| formula | system | method | remark | result |
|---|---|---|---|---|
| slab model of the monoclinic ZrO2 (101) surface (P21/c, free-standing, 8 cation layers) | 2 H2O adsorbed on each surface per 42 Å² cell | r2SCAN+rVV10 | not checked against measurements; sensitive to the arrangement of H; the k-mesh can miss a band edge | average bulk-based EA of the two surfaces 2.98 eV |
| freestanding (100)-oriented tetragonal Hf0.5Zr0.5O2 (P42/nmc) thin film with a thickness of 8 cation layers | Miller indices referred to a 3.6 × 3.6 × 5.2 Å cell, alternating Hf and Zr planes, clean surface | r2SCAN+rVV10 | not checked against measurements; it may have no barrier to the lower form; only metastable; the k-mesh can miss a band edge | electron affinity averaged over both surfaces 2.61 eV; computed band-gap energy (counting any surface states) 3.65 eV |